Calculated properties

With r2SCAN meta-GGA, we obtain for a (101)-oriented surface of CaRhBi2 (P4/nmm, No. 129) a surface formation energy of 0.49 J m-2.
With r2SCAN+rVV10, we obtain for a (11-1)-oriented surface of K2Ag2SnSe4 (P2/c, No. 13) a surface formation energy of 0.38 J m-2.
Calculations on the (01-18) surface of HgZnS2 (R3m) with r2SCAN meta-GGA yield a surface formation energy of 0.34 J m-2.
With r2SCAN meta-GGA, we obtain for a (001)-oriented surface of Ho3AlC3 (Pnma, No. 62) a surface formation energy of 1.24 J m-2.
Calculations on a (10-3)-oriented surface of Zr4Co2In5 (P2/m, No. 10) with r2SCAN meta-GGA yield a surface formation energy of 1.42 J m-2.
With r2SCAN meta-GGA, we obtain for a (10-11)-oriented surface of EuGe2-type CaSi2 a surface formation energy of 0.80 J m-2.
Calculations on a (0001)-oriented surface of Na2Se (P6_3/mmc, No. 194) with r2SCAN meta-GGA (remark: may be polar) yield a surface formation energy of 0.62 J m-2.
With r2SCAN+rVV10, we obtain for a (11-1)-oriented surface of SnI2Br2 (C2/c, No. 15) a surface formation energy of 0.10 J m-2.
With r2SCAN meta-GGA, we obtain for a (310)-oriented surface of Ba2HfTiO6 (P4mm, No. 99) a surface formation energy of 1.35 J m-2.
Calculations on the (11-20) surface of Zr5NiSb3 (P63/mcm) (no spin) with r2SCAN meta-GGA yield a surface formation energy of 1.40 J m-2.
With r2SCAN meta-GGA, we obtain for a (111)-oriented surface of Cs2LiSbCl6 (Fm-3m, No. 225) a surface formation energy of 0.14 J m-2.
Calculations on a (101)-oriented surface of Tl3S2 (Pm, No. 6) with r2SCAN+rVV10 (remark: perhaps lowered by a distortion) yield a surface formation energy of 0.38 J m-2.
Calculations on the (10-12) surface of HfZr2C3 (P-3m1) with r2SCAN meta-GGA yield a surface formation energy of 1.77 J m-2.
Calculations on the (110) surface of La3YO6 (Ia-3) with r2SCAN meta-GGA yield a surface formation energy of 0.96 J m-2.
With r2SCAN+rVV10, we obtain for a (011)-oriented surface of Li2SO4·H2O (P2_1, No. 4) a surface formation energy of 0.45 J m-2.
With r2SCAN meta-GGA, we obtain for the (101) surface of MoRu2 (C2/m) a surface formation energy of 2.78 J m-2.
With r2SCAN meta-GGA, we obtain for the (10-12) surface of Mn3Si2Se6 (P-31c) a surface formation energy of 0.42 J m-2.
Calculations on the (210) surface of LiAlTiO4 (P4322) with r2SCAN meta-GGA yield a surface formation energy of 1.46 J m-2.
With r2SCAN meta-GGA, we obtain for a (01-15)-oriented surface of CdAlSbTe (R3m, No. 160) (remark: may be polar) a surface formation energy of 0.56 J m-2.
Calculations on a (111)-oriented surface of Mg3Ag7Hg2 (P4/mmm, No. 123) with r2SCAN meta-GGA yield a surface formation energy of 0.80 J m-2.
Calculations on a (10-1)-oriented surface of Li3MoO4 (P-1, No. 2) with r2SCAN meta-GGA yield a surface formation energy of 0.57 J m-2.
Calculations on a (301)-oriented surface of Cu3Ru4O12 (Im-3, No. 204) with r2SCAN meta-GGA yield a surface formation energy of 1.51 J m-2.
With r2SCAN+rVV10, we obtain for the (112) surface of NaAg4F5 (I4/m) a surface formation energy of 0.67 J m-2.
Calculations on a (0001)-oriented surface of Bi2SeS2 (R-3m, No. 166) with r2SCAN+rVV10 yield a surface formation energy of 0.14 J m-2.
Calculations on the (110) surface of LiAuS (Fddd) with r2SCAN meta-GGA yield a surface formation energy of 0.49 J m-2.
Calculations on a (001)-oriented surface of orthorhombic YNiO3 perovskite with r2SCAN meta-GGA yield a surface formation energy of 1.56 J m-2.
Calculations on a (110)-oriented surface of AgTe5 (Cmcm, No. 63) with r2SCAN+rVV10 yield a surface formation energy of 0.37 J m-2.
Calculations on the (0001) surface of NbFe (R-3m) with r2SCAN meta-GGA yield a surface formation energy of 2.55 J m-2.
With r2SCAN meta-GGA, we obtain for a (20-1)-oriented surface of Hf2CoIn (C2/m, No. 12) (without spin polarization) a surface formation energy of 1.60 J m-2.
With r2SCAN meta-GGA, we obtain for the (100) surface of GdCoGa5 (P4/mmm) a surface formation energy of 1.30 J m-2.
With r2SCAN meta-GGA, we obtain for the (010) surface of TiO(SO4) (C2/c) a surface formation energy of 0.57 J m-2.
Calculations on the (001) surface of TaNbO4 (P21) with r2SCAN meta-GGA yield a surface formation energy of 1.24 J m-2.